DFT results

| formula | symmetry | method | remark | direct absorption edge (α = 1 μm⁻¹) [eV] | computed onset–gap separation (E_onset − E_gap) [eV] | direct absorption edge (α = 10 μm⁻¹) [eV] | α_direct at λ = 589 nm [per μm] | ideal solar cell efficiency for a 0.5 μm thick absorber with direct absorption only [%] |
|---|---|---|---|---|---|---|---|---|
| NaLaCu2F8 | I422 | r²SCAN shifted to the HSE06 gap | - | 5.62 | 0.08 | 5.80 | 0.00 | 0.0 |
| C16H10BrF3N2O | P-1 | r²SCAN+rVV10 shifted to the HSE06 gap | - | 4.20 | 0.05 | 4.39 | 0.00 | 0.0 |
| Y6Sr2RaO12 | P-6 | r²SCAN shifted to the HSE06 gap | - | 5.04 | 0.55 | 6.31 | 0.00 | 0.0 |
| AuK5F8 | I-4 | r²SCAN shifted to the HSE06 gap | - | 3.88 | 0.09 | 6.57 | 0.00 | 0.1 |
| C30H34P2S2 | P1 | r²SCAN+rVV10 shifted to the HSE06 gap | - | 2.77 | 0.04 | 2.77 | 0.00 | 5.1 |
| BaNaBO3 | C2/m | r²SCAN shifted to the HSE06 gap | - | 6.23 | 0.70 | 7.40 | 0.00 | 0.0 |
| Mo2ZnO7 | P21 | r²SCAN shifted to the HSE06 gap | - | 4.91 | 0.08 | 5.03 | 0.00 | 0.0 |
| C2H10BGa | P212121 | r²SCAN+rVV10 shifted to the HSE06 gap | - | 6.66 | 0.04 | 7.16 | 0.00 | 0.0 |
| NiLuKO3 | Cmcm | r²SCAN+U shifted to the HSE06 gap | - | 3.46 | 0.04 | 4.03 | 0.00 | 1.4 |
| MnInO3 (indium manganite) | P21/m | r²SCAN+U shifted to the HSE06 gap | - | 3.30 | 0.55 | 3.50 | 0.00 | 1.8 |
| Cs3Pr2PmSe6 | C2/m | r²SCAN+rVV10 shifted to the HSE06 gap | 4f levels left out | 3.08 | 0.51 | 3.21 | 0.00 | 3.0 |
| In2Li2GeS6 | Cc | r²SCAN shifted to the HSE06 gap | - | 3.57 | 0.44 | 4.17 | 0.00 | 1.2 |
| Na2TbMoO8P | Ibca | r²SCAN shifted to the HSE06 gap | 4f levels left out | 5.79 | 0.03 | 6.04 | 0.00 | 0.0 |
| PtSmF7 | P21/c | r²SCAN shifted to the HSE06 gap | 4f levels left out | 4.89 | 0.19 | 7.10 | 0.00 | 0.0 |
| CsBe2PuF8 | R32 | r²SCAN shifted to the HSE06 gap | - | 3.99 | 0.23 | 7.33 | 0.00 | 0.1 |
| C2H10Cl2N2O | P21/c | r²SCAN+rVV10 shifted to the HSE06 gap | - | 7.08 | 0.13 | 7.51 | 0.00 | 0.0 |